Computed values

KNaLiAlH6 (F-43m); DFT (LDA) (remark: doubtful: it includes the strain energy of another functional's geometry); ΔH<sub>mix</sub> relative to K<sub>2</sub>LiAlH<sub>6</sub> (Fm-3m) and Na<sub>2</sub>LiAlH<sub>6</sub> (Fm-3m): 5.047 meV atom⁻¹
monoclinic Be<sub>2</sub>Si<sub>2</sub>PSb<sub>3</sub> (#5); PET-OMat-S (machine-learned potential); bulk modulus B<sub>0</sub>: 65 GPa